Calculated properties

We ran r²SCAN+rVV10 on Ag2CdSiSe3S (Cm) and found that its root-mean-square displacement of sulfur atoms along a at 298 K is 0.122 Å, its root-mean-square displacement of sulfur atoms along b at 298 K is 0.162 Å and its rms displacement of S along c at 298 K is 0.129 Å.
We ran DFT-r2SCAN on K₂SnO₃ (Pnma, orthorhombic) and found that its root-mean-square displacement of potassium atoms along a at 298 K is 0.141 Å, its root-mean-square displacement of potassium atoms along b at 298 K is 0.123 Å, its rms displacement of K along c at 298 K is 0.130 Å, its root-mean-square displacement of tin atoms along a at 298 K is 0.070 Å, its root-mean-square displacement of tin atoms along b at 298 K is 0.091 Å and its rms displacement of Sn along c at 298 K is 0.093 Å.
We ran r²SCAN+U+rVV10 on V2O3(OH)2 (C2/m) and found that its root-mean-square displacement of vanadium atoms along a at 298 K is 0.100 Å, its root-mean-square displacement of vanadium atoms along b at 298 K is 0.074 Å, its rms displacement of V along c at 298 K is 0.092 Å, its root-mean-square displacement of oxygen atoms along a at 298 K is 0.099 Å, its root-mean-square displacement of oxygen atoms along b at 298 K is 0.084 Å and its rms displacement of O along c at 298 K is 0.096 Å.
When LaAgOS (P4/nmm, tetragonal) is calculated with DFT-r2SCAN, the rms displacement of Ag along c at 298 K is 0.150 Å, the rms displacement of Ag perpendicular to c at 298 K is 0.171 Å, the rms displacement of La along c at 298 K is 0.082 Å, the rms displacement of La perpendicular to c at 298 K is 0.075 Å, the rms displacement of O along c at 298 K is 0.096 Å and the rms displacement of O perpendicular to c at 298 K is 0.079 Å.
When In₂AlCrO₆ (R3, rhombohedral) is calculated with r²SCAN+U, the rms displacement of O along c at 298 K is 0.072 Å and the rms displacement of O perpendicular to c at 298 K is 0.065 Å.
When ordered Ba₀.₇₅Ca₀.₂₅F₂ (I4/mmm, tetragonal) is calculated with DFT-r2SCAN, the rms displacement of Ba along c at 298 K is 0.090 Å, the rms displacement of Ba perpendicular to c at 298 K is 0.089 Å, the rms displacement of Ca along c at 298 K is 0.095 Å, the rms displacement of Ca perpendicular to c at 298 K is 0.095 Å, the rms displacement of F along c at 298 K is 0.114 Å and the rms displacement of F perpendicular to c at 298 K is 0.114 Å.
When MnFe₄SiB₂ (I4/mcm, tetragonal) is calculated with DFT-r2SCAN, the rms displacement of Mn along c at 298 K is 0.058 Å, the rms displacement of Mn perpendicular to c at 298 K is 0.053 Å, the rms displacement of Fe along c at 298 K is 0.062 Å, the rms displacement of Fe perpendicular to c at 298 K is 0.062 Å, the rms displacement of Si along c at 298 K is 0.058 Å and the rms displacement of Si perpendicular to c at 298 K is 0.061 Å.
When BaSF (C2/m, monoclinic) is calculated with DFT-r2SCAN, the root-mean-square displacement of barium atoms along a at 298 K is 0.097 Å, the root-mean-square displacement of barium atoms along b at 298 K is 0.098 Å, the rms displacement of Ba along c at 298 K is 0.108 Å, the root-mean-square displacement of sulfur atoms along a at 298 K is 0.115 Å, the root-mean-square displacement of sulfur atoms along b at 298 K is 0.127 Å and the rms displacement of S along c at 298 K is 0.120 Å.
When Ag₂Sc₂GeO₆ (C2/m, monoclinic) is calculated with DFT-r2SCAN, the root-mean-square displacement of germanium atoms along a at 298 K is 0.062 Å, the root-mean-square displacement of germanium atoms along b at 298 K is 0.063 Å, the rms displacement of Ge along c at 298 K is 0.085 Å, the root-mean-square displacement of oxygen atoms along a at 298 K is 0.080 Å, the root-mean-square displacement of oxygen atoms along b at 298 K is 0.079 Å and the rms displacement of O along c at 298 K is 0.092 Å.
We ran r²SCAN+U on RbCrV₂O₇ (P2/c, monoclinic) and found that its root-mean-square displacement of vanadium atoms along a at 298 K is 0.077 Å, its root-mean-square displacement of vanadium atoms along b at 298 K is 0.069 Å, its rms displacement of V along c at 298 K is 0.066 Å, its root-mean-square displacement of oxygen atoms along a at 298 K is 0.095 Å, its root-mean-square displacement of oxygen atoms along b at 298 K is 0.083 Å and its rms displacement of O along c at 298 K is 0.086 Å.
When CaMg2BiAs (P3m1) is calculated with r²SCAN+rVV10, the rms displacement of As along c at 298 K is 0.095 Å and the rms displacement of As perpendicular to c at 298 K is 0.093 Å.
We ran DFT-r2SCAN on Cu₂HgGeTeS₃ (Cm, monoclinic) and found that its root-mean-square displacement of germanium atoms along a at 298 K is 0.092 Å, its root-mean-square displacement of germanium atoms along b at 298 K is 0.097 Å, its rms displacement of Ge along c at 298 K is 0.094 Å, its root-mean-square displacement of tellurium atoms along a at 298 K is 0.099 Å, its root-mean-square displacement of tellurium atoms along b at 298 K is 0.110 Å and its rms displacement of Te along c at 298 K is 0.110 Å.